First-principles data

Formula	Symmetry	Case	Method	Remark	Binding energy E$_b$ between the vacancy and the Br interstitial (zero-point vibrations omitted, positive if binding is favourable) [eV]	Zero-point-corrected vacancy binding energy E$_{bind}$ of interstitial Br (ZPE from r2SCAN, positive when binding is favorable) [eV]
ZrN	Fm-3m	Br trapped at a vacancy of Zr, Br next to 6 N and 4 Zr	r2SCAN+rVV10 on rescaled r2SCAN geometries	not checked against measurements; the small cell strains the interstitial, raising its energy	4.73	4.74